r2SCAN+U run on IrNiO4 [I41md] finished: states at Fermi level with spin-orbit coupling = 0.37 per eV per atom
r2SCAN+rVV10 run on Te3V [P21/m] finished: states at Fermi level with spin-orbit coupling = 0.44 per eV per atom
r2SCAN+rVV10 run on BaSb2Zn [Pnma] finished: states at Fermi level with spin-orbit coupling = 0.09 per eV per atom
r2SCAN meta-GGA run on Ag3AuLa4 [Pmm2] finished: states at Fermi level with spin-orbit coupling = 0.70 per eV per atom
r2SCAN meta-GGA run on AuCRuY2 [P4/mmm] finished: states at Fermi level with spin-orbit coupling = 0.46 per eV per atom
r2SCAN meta-GGA run on MgNi4Sn6 [I-42m] finished: states at Fermi level with spin-orbit coupling = 0.41 per eV per atom
r2SCAN meta-GGA run on Ce4Pt3Ru [Pmm2] finished: states at Fermi level with spin-orbit coupling = 1.60 per eV per atom
r2SCAN meta-GGA run on Au3Zr2 [P4/nmm] finished: states at Fermi level with spin-orbit coupling = 0.43 per eV per atom
r2SCAN meta-GGA run on HfIrMnRu [F-43m] finished: states at Fermi level with spin-orbit coupling = 0.90 per eV per atom, cohesive energy with spin-orbit coupling = 6.08 eV/atom
r2SCAN meta-GGA run on In5Ir4Ni [P4/mmm] finished: states at Fermi level with spin-orbit coupling = 0.37 per eV per atom
r2SCAN meta-GGA run on Ni3PdSn4Sr2 [P-4m2] finished: states at Fermi level with spin-orbit coupling = 0.55 per eV per atom
r2SCAN meta-GGA run on Cu14AuAs [Amm2] finished: states at Fermi level with spin-orbit coupling = 0.32 per eV per atom
r2SCAN meta-GGA run on Mg2Sn9Sr3 [Immm] finished: states at Fermi level with spin-orbit coupling = 0.41 per eV per atom
r2SCAN+rVV10 run on Ba2Bi5Pd3 [Ibam] finished: states at Fermi level with spin-orbit coupling = 0.42 per eV per atom
r2SCAN meta-GGA run on GaIn4IrLa [P4/mmm] finished: states at Fermi level with spin-orbit coupling = 0.32 per eV per atom
r2SCAN meta-GGA run on Au3NiY2 [Pmm2] finished: states at Fermi level with spin-orbit coupling = 0.63 per eV per atom
r2SCAN meta-GGA run on Ge2Hf2Ir [C2/m] finished: states at Fermi level with spin-orbit coupling = 0.43 per eV per atom
r2SCAN meta-GGA run on HfRuSn [P-62m] finished: states at Fermi level with spin-orbit coupling = 0.30 per eV per atom
r2SCAN+rVV10 run on Ge2La6SnTe3 [C2/m] finished: states at Fermi level with spin-orbit coupling = 0.11 per eV per atom
r2SCAN meta-GGA run on Ca2Pt2Zn3Ga [Cm] finished: states at Fermi level with spin-orbit coupling = 0.45 per eV per atom
r2SCAN+U+rVV10 run on KHgMnBr6 [P-31c] finished: states at Fermi level with spin-orbit coupling = 0.59 per eV per atom
r2SCAN meta-GGA run on RhPd6Pt [P4/mmm] finished: states at Fermi level with spin-orbit coupling = 1.28 per eV per atom
r2SCAN meta-GGA run on GePt2Y [Cmcm] finished: states at Fermi level with spin-orbit coupling = 0.32 per eV per atom
r2SCAN meta-GGA run on Ga2Pd2PtRh [Pmc21] finished: states at Fermi level with spin-orbit coupling = 0.38 per eV per atom
r2SCAN meta-GGA run on Rh2Sn3Ti3 [P-62m] finished: states at Fermi level with spin-orbit coupling = 0.67 per eV per atom
r2SCAN meta-GGA run on Sr3AgSn2 [Pnma] finished: states at Fermi level with spin-orbit coupling = 0.74 per eV per atom
r2SCAN meta-GGA run on B2IrTi2 [P4/mbm] finished: states at Fermi level with spin-orbit coupling = 0.43 per eV per atom, cohesive energy with spin-orbit coupling = 6.64 eV/atom
r2SCAN meta-GGA run on Ca2HfP4Y [P2/m] finished: states at Fermi level with spin-orbit coupling = 0.34 per eV per atom, cohesive energy with spin-orbit coupling = 4.91 eV/atom
r2SCAN meta-GGA run on SrMg2Sn4 [C2/c] finished: states at Fermi level with spin-orbit coupling = 0.39 per eV per atom
r2SCAN+rVV10 run on Ag2Ca3P4Sn2 [P-3m1] finished: states at Fermi level with spin-orbit coupling = 0.10 per eV per atom
r2SCAN meta-GGA run on Ag2Au4CaSn [R-3m] finished: states at Fermi level with spin-orbit coupling = 0.24 per eV per atom
r2SCAN meta-GGA run on CoRhSb2 [P-3m1] finished: states at Fermi level with spin-orbit coupling = 0.48 per eV per atom